Calculated properties

We ran r2SCAN with HSE06 band edges on Mn on Sc's site in Sc2(CN2)3 [R-3c] and found that its emission width at 300 K (electron capture at charge 0) is 0.68 eV.